Calculated properties

When ordered Ga0.5In0.5As0.5Sb0.5 (R3m) (+4.5% uniaxial strain along [0001]) is calculated with PBEsol+D3(BJ), the ΔE vs. the undeformed cell is 16.06 meV atom⁻¹ and the uniaxial stress (tension positive) is 4.307 GPa.
When Co2 Fe2 Ni1 Pt1 (Amm2) (+1.2% biaxial strain in the (010) plane) is calculated with PET-OMat-S (machine-learned potential), the ΔE vs. the undeformed cell is 2.211 meV atom⁻¹ and the mean in-plane stress (negative in compression) is 2.281 GPa.
We ran DFT (PBE) on K2Li3GaO4 (P21/c) (+1.6% biaxial strain in the (001) plane) and found that its ΔE vs. the undeformed cell is 1.609 meV atom⁻¹ and its mean in-plane stress (negative in compression) is 1.436 GPa.
We ran r2SCAN meta-GGA on a freestanding sheet of C (+1.6% biaxial strain in its plane) and found that its ΔE vs. the undeformed cell is 16.94 meV atom⁻¹ and its average in-plane stress σ2D (+ tensile, − compressive) is 6.369 N/m.
When beta-BiI (C2/m) (+1% uniaxial strain along [100]) is calculated with PBE+D3(BJ), the ΔE vs. the undeformed cell is 0.168 meV atom⁻¹ and the uniaxial stress (tension positive) is 0.131 GPa.
When Ca2AuAs (Fm-3m) (-1.5% biaxial strain in the (110) plane) is calculated with CHGNet 0.3.0 (machine-learned potential), the ΔE vs. the undeformed cell is 1.762 meV atom⁻¹ and the mean in-plane stress (negative in compression) is -0.816 GPa.
We ran SevenNet-0 (machine-learned potential) on wurtzite ZnO (P6_3mc) (+1.5% biaxial strain in the (0001) plane) and found that its ΔE vs. the undeformed cell is 3.594 meV atom⁻¹ and its mean in-plane stress (negative in compression) is 3.064 GPa.
We ran PBE+D3(BJ) on ordered InTe0.5Se0.25S0.25 (P3m1) (+4.5% shear strain between [0001] and [1-100]) and found that its ΔE vs. the undeformed cell is 1.792 meV atom⁻¹ and its shear stress σs is 0.336 GPa.
We ran DFT (PBEsol) on In5Ga3Te8 (C2) (+2.25% shear strain between [100] and [010]) and found that its ΔE vs. the undeformed cell is 0.835 meV atom⁻¹ and its shear stress σs is 0.404 GPa.
When In1 N3 Sc1 Y1 (Imm2) (+3.6% shear strain between [001] and [100]) is calculated with DFT (PBEsol), the ΔE vs. the undeformed cell is 3.703 meV atom⁻¹ and the shear stress σs is 2.564 GPa.
We ran MACE-MPA-0 (machine-learned potential) on Ge2 Nb1 Sc1 (Pmn2_1) (+1.5% biaxial strain in the (100) plane, other dimensions held) and found that its ΔE vs. the undeformed cell is 6.613 meV atom⁻¹ and its mean in-plane stress (negative in compression) is 3.765 GPa.
We ran DFT (PBE) on Ni2 Pd1 Pt1 Si4 (Pm) (-3.6% biaxial strain in the (010) plane, other dimensions held) (remark: doubtful) and found that its ΔE vs. the undeformed cell is 44.04 meV atom⁻¹.
We ran Tersoff (force field) on ordered Ge0.2Si0.8 (R3m) (+2.25% shear strain between [11-20] and [1-100]) and found that its ΔE vs. the undeformed cell is 1.897 meV atom⁻¹ and its shear stress σs is 1.314 GPa.
We ran SevenNet-0 (machine-learned potential) on CuAlO2 (I-42d) (+2.4% biaxial strain in the (001) plane) and found that its ΔE vs. the undeformed cell is 5.667 meV atom⁻¹ and its mean in-plane stress (negative in compression) is 3.260 GPa.
We ran SevenNet-0 (machine-learned potential) on Sb2FeGaO6 (R3) (-4.5% biaxial strain in the (0001) plane) and found that its ΔE vs. the undeformed cell is 34.03 meV atom⁻¹ and its mean in-plane stress (negative in compression) is -10.58 GPa.
We ran MACE-MPA-0 (machine-learned potential) on ordered PdNiSi0.5Ge1.5 (Pm) (+2% biaxial strain in the (001) plane, other dimensions held) and found that its ΔE vs. the undeformed cell is 9.494 meV atom⁻¹ and its mean in-plane stress (negative in compression) is 4.943 GPa.